SOGGA gives AuCaCuSe4Si (No. 5) (remark: doubtful: the cell and its end members may not have kept one structure) a CaAu2SiSe4–CaCu2SiSe4 mixing energy (I222 endmembers as reference) of 2.869 meV per atom.